PBE0 predicts that wurtzite CdS has a calculated bandgap energy of 2.83 eV. In the lab, CdS (P63mc) shows a band gap of 2.5 eV (298 K). rigid-ion Morse (force field) predicts that Al2SnO5 (Cmcm, #63) (biaxially strained by -0.8% in the (001) plane) has a cell volume per atom of 10.7 Å3/atom. WC gives Ru4Ge3C (R3) (remark: doubtful: the gap is so narrow that the bands may be crossed or inverted) a calculated bandgap energy of 0.06 eV. DFT (LDA) gives a sheet of SnMgO2 (-2% biaxial strain in its plane) (remark: doubtful: it relaxed to a cell whose proportions differ from the given one's by over 8%) a conduction band minimum below the vacuum level of 3.33 eV. DFT (LDA) gives PdAu2Sn (Fm-3m, #225) (remark: doubtful: it includes the strain energy of another functional's geometry) a formation enthalpy of -0.13 eV/atom. DFT (r2SCAN) predicts that ordered Zr0.8Hf0.2O2 (Immm, #71) (external pressure of 12 GPa) has a cell volume per atom of 10.5 Å3/atom. PBE+U gives EuZnSe2 (Pnma) a formation enthalpy of -1.52 eV/atom. PET-MAD-S 1.6 (machine-learned potential) predicts that ordered In0.25Al0.75P (Pm, #6) (external pressure of 0.5 GPa) has a cell volume per atom of 21.6 Å3/atom.